DFT results

We ran r2SCAN on ZrPd2Cu (space group I4/mmm, tetragonal) and found that its λ × mean-squared phonon energy is 59.6 meV² and its logarithmic average phonon frequency ω_log in r2SCAN, including any spin-orbit correction is 15.7 meV. We ran r2SCAN on Sr2Ni3 (space group Cmce) and found that its λ × mean-squared phonon energy is 36 meV² and its logarithmic average phonon frequency ω_log in r2SCAN, including any spin-orbit correction is 13.6 meV. We ran r2SCAN on ScPt7Ge2 (space group I4/mmm, tetragonal) and found that its λ × mean-squared phonon energy is 41.6 meV² and its logarithmic average phonon frequency ω_log in r2SCAN is 12.0 meV. We ran Eliashberg theory (on r2SCAN's linear response, with PBEsol's spin-orbit correction) on SrZnIn2Sn (space group I4mm, tetragonal) and found that its λ × mean-squared phonon energy is 42.6 meV² and its logarithmic average phonon frequency ω_log in r2SCAN, including any spin-orbit correction is 7.4 meV. When ScPd (space group Pm-3m, cubic) is calculated with r2SCAN, the λ × mean-squared phonon energy is 76.9 meV² and the logarithmic average phonon frequency ω_log in r2SCAN, including any spin-orbit correction is 11.0 meV. We ran Eliashberg theory (on r2SCAN's linear response, with PBEsol's spin-orbit correction) on Au2ZnAl2 (space group Pmmn, orthorhombic) and found that its λ × mean-squared phonon energy is 148.3 meV² and its logarithmic average phonon frequency ω_log in r2SCAN, including any spin-orbit correction is 10.4 meV. We ran Eliashberg theory (on r2SCAN's linear response, with PBEsol's spin-orbit correction) on CaPtGa (space group Pnma, orthorhombic) and found that its λ × mean-squared phonon energy is 91.5 meV² and its logarithmic average phonon frequency ω_log in r2SCAN, including any spin-orbit correction is 10.4 meV. When zirconium disilicide (ZrSi2) (space group Cmcm, orthorhombic) is calculated with r2SCAN, the λ × mean-squared phonon energy is 226 meV² and the logarithmic average phonon frequency ω_log in r2SCAN, including any spin-orbit correction is 27.7 meV. We ran Eliashberg theory (on r2SCAN's linear response, with PBEsol's spin-orbit correction) on platinum sesquisulfide (Pt2S3) (space group R-3m, rhombohedral) and found that its λ × mean-squared phonon energy is 179 meV² and its logarithmic average phonon frequency ω_log in r2SCAN, including any spin-orbit correction is 14.3 meV. We ran r2SCAN on Ba4LaO5 (space group I4) and found that its λ × mean-squared phonon energy is 199 meV² and its logarithmic average phonon frequency ω_log in r2SCAN, including any spin-orbit correction is 19.4 meV. We ran r2SCAN on scandium monoxide (ScO) (space group Pmmn, orthorhombic) and found that its λ × mean-squared phonon energy is 330 meV² and its logarithmic average phonon frequency ω_log in r2SCAN, including any spin-orbit correction is 33.1 meV. When ScNi2Ge (space group P6_3/mmc, hexagonal) is calculated with r2SCAN, the λ × mean-squared phonon energy is 129 meV² and the logarithmic average phonon frequency ω_log in r2SCAN is 18.8 meV. When BaCu (space group P6_3/mmc, hexagonal) is calculated with r2SCAN, the λ × mean-squared phonon energy is 19.8 meV² and the logarithmic average phonon frequency ω_log in r2SCAN is 8.5 meV. When ordered VW0.5Mo0.5 (space group Fm-3m, cubic) is calculated with Eliashberg theory (on r2SCAN's linear response, with PBEsol's spin-orbit correction), the λ × mean-squared phonon energy is 229 meV² and the logarithmic average phonon frequency ω_log in r2SCAN, including any spin-orbit correction is 18.2 meV. We ran r2SCAN on Co3NiSi8 (space group Pm-3m, cubic) and found that its λ × mean-squared phonon energy is 368 meV² and its logarithmic average phonon frequency ω_log in r2SCAN, including any spin-orbit correction is 28.7 meV. We ran r2SCAN on Y3InN (space group Pm-3m) and found that its λ × mean-squared phonon energy is 162 meV² and its logarithmic average phonon frequency ω_log in r2SCAN, including any spin-orbit correction is 21.4 meV.